HSE gives O-site C near the a-SiO$_2$/a-InGaZnO$_4$ interface (1.7 Å into the amorphous InGaZnO4 from interface 1) (remark: one site in one model; one charge is only metastable; the glass itself may hold the carrier; includes a wider rearrangement of the stack; an unsure charge correction; this method missed its lab check) a (+4/+2) charge transition level above the a-InGaZnO$_4$ VBM of 2.91 eV. DD-PBE0 on HSE06 geometries predicts that a Pt$_\text{Al}$ center in wurtzite aluminium nitride (charge +2, spin 1/2, about Cs symmetry, nucleus: Pt with 4 N at 1.97 to 2.03 Å, part of the defect and with the most spin) (remark: transition-metal guests' couplings missed their lab check; much of the isotropic part may be the PAW potential's error; the orbital term is left out, and may be large) has an isotropic ¹⁹⁵Pt hyperfine coupling constant A$_{iso}$ of -852 MHz. BEEF-vdW on rescaled rev-vdW-DF2 geometries predicts that a single iridium atom substituted into the molybdenum lattice 4.6 Å beneath the (100) face (remark: the same calculation in rev-vdW-DF2 missed its lab check on pure metals) has an energy to replace one molybdenum atom with iridium using the elemental solids as reservoirs of 0.08 eV. optB88-vdW//rev-vdW-DF2 gives the reaction AlH3(N(CH3)3)* → AlH2(N(CH3)3)* + H* on Ru(0001) precovered with 3.1 Me-amd per nm² (1.59 nm² cell, Me-amd: N,N'-dimethylacetamidinate) (remark: the same calculation in rev-vdW-DF2 missed its lab check on clean surfaces' barriers) a forward activation barrier from the adsorbed reactant of 0.19 eV and an E$_{TS}$ relative to the gas-phase reactant of -1.94 eV.